Simulation summary

Within RPA@r²SCAN, orthorhombic HgO (remark: doubtful: it includes the strain energy of another functional's geometry) is found to have an E_f of -0.4 eV atom⁻¹. Measurements on it find a formation enthalpy of -21.71 kcal/mol (montroydite, red form).

Within HSE12s, ZrPt5Co2 [I4/mmm] (collinear AFM, moments changing sign from one (001) plane to the next) (remark: doubtful: it includes the strain energy of another functional's geometry) is found to have an energy relative to the ferromagnetically initialized state of -23.74 meV per Co atom.

Within BEEF-vdW, Ag2Bi2ZrO4Se2 [I4/mmm] is found to have an atomic volume of 17 Å³ per atom.

Within PET-OMat-S (machine-learned potential), Al3S4 [C2/m] is found to have a lowest zone-center optical phonon frequency (negative if imaginary) of 134.9 cm⁻¹.

2H-SrNiO3 (biaxial ε_∥ = +2.4%, (11-20) plane) was studied in r²SCAN+SOC, where its atomic volume equals 12 Å³ per atom.

Zr2VSb [P4/mmm] was studied in PET-OMat-S (machine-learned potential), where its C44 equals 24.40 GPa, its Hill-averaged Poisson ratio equals 0.343, its v_L (polycrystal) equals 4.707 km/s, its transverse sound velocity v_t of the polycrystalline aggregate equals 2.301 km/s and its Θ_D (elastic) equals 282.3 K.

Ag2PdAl3 [P3m1] was studied in EAM (force field) (remark: doubtful: it relaxed to a cell whose proportions differ from the given one's by over 8%), where its bulk elastic modulus equals 112 GPa.

CrRhGa [P3m1] was studied in MACE-MPA-0 (machine-learned potential), where its E_f equals -0.3 eV atom⁻¹.